| formula | space group | functional | result |
|---|---|---|---|
| tetragonal zircon bismuth vanadate | I41/amd, No. 141 | HSE06 | calculated smallest direct gap 3.74 eV; bandgap calculated with spin–orbit coupling (SOC) 3.47 eV; calculated SOC-corrected minimum direct gap 3.47 eV |
| Cs2PuO5 | P4/mmm, No. 123 | HSE06 | calculated smallest direct gap 2.29 eV; bandgap calculated with spin–orbit coupling (SOC) 1.65 eV; calculated SOC-corrected minimum direct gap 1.82 eV |
| Na2Li2NiF6 | P-31m | HSE06 | calculated smallest direct gap 6.60 eV |
| RbK2SnSb3 | Cm, No. 8 | HSE06 | calculated smallest direct gap 0.17 eV; bandgap calculated with spin–orbit coupling (SOC) 0.11 eV; calculated SOC-corrected minimum direct gap 0.11 eV |
| AcIrF7 | P21 | r2SCAN | calculated smallest direct gap 0.62 eV |
| VAs3O9 | Cc, No. 9 | HSE06 | calculated smallest direct gap 3.43 eV |
| Rb2MnVS4 | Fddd, No. 70 | HSE06 | calculated smallest direct gap 2.13 eV |
| Cs2Ge2Se5 | C2/c, No. 15 | HSE06 | calculated smallest direct gap 2.71 eV; bandgap calculated with spin–orbit coupling (SOC) 2.68 eV |